Computed values

Formula, Theory, Remark, Result
"a single Al adatom at a B step (with a triangular microfacet), with Ti in every second site of its edge, of Al(111)", r²SCAN+rVV10, this method missed its lab check on barriers; the slab's magnetism may be an artefact; the added element's arrangement is assumed, "E_d for hopping along the lower side of the step edge 0.347 eV; descent saddle-point energy for the hop mechanism, relative to the upper-edge adsorption site 0.380 eV; push-out barrier for step descent, from the upper edge 0.009 eV"
isolated Cr(ads) at step B (triangular microfacet) of Ru(0001), r²SCAN+rVV10, this method missed its lab check on barriers; the program warned about an electronic state; functionals disagree on its spin; the slab's magnetism may be an artefact, "E_d for hopping along the lower side of the step edge 0.228 eV; descent saddle-point energy for the hop mechanism, relative to the upper-edge adsorption site 0.567 eV"
single Sn adatom at a close-packed step of Nb(110), r²SCAN+rVV10, this method missed its lab check on barriers; the slab's magnetism may be an artefact, E_d for hopping along the lower side of the step edge 0.427 eV
isolated Ta(ads) at step B (triangular microfacet) of Pd(111), PBEsol, "the same calculation in r2SCAN+rVV10 missed its lab check on barriers; the adatom is metastable, as it's lower once it enters or rearranges the surface; the program warned about an electronic state", E_d for hopping along the lower side of the step edge 0.374 eV